First-principles data

formula & space group & case & theory & result \\
\hline
tetragonal barium strontium hafnium oxide BaSrHf2O6 & I-42m & temperature: 800 & PET-MAD & linear thermal expansivity α averaged over 300–800 K in MD with a foundation potential 9.7 ×10⁻⁶ K⁻¹ \\
monoclinic GaAl(PO4)2 & C2 & temperature: 800 & PET-MAD & linear thermal expansivity α averaged over 300–800 K in MD with a foundation potential 39.5 ×10⁻⁶ K⁻¹ \\
orthorhombic cesium potassium nickel arsenide CsKNiAs2 & Cmcm & temperature: 800 & PET-MAD & linear thermal expansivity α averaged over 300–800 K in MD with a foundation potential 29.7 ×10⁻⁶ K⁻¹; difference between the highest and lowest axial thermal expansion coefficients over 300–800 K from molecular dynamics with a universal machine-learning potential 8.4 ×10⁻⁶ K⁻¹ \\
rhombohedral copper sulfide Cu7S8 & R-3m & temperature: 800 & PET-MAD & linear thermal expansivity α averaged over 300–800 K in MD with a foundation potential 14.5 ×10⁻⁶ K⁻¹; difference between the highest and lowest axial thermal expansion coefficients over 300–800 K from molecular dynamics with a universal machine-learning potential 0.8 ×10⁻⁶ K⁻¹ \\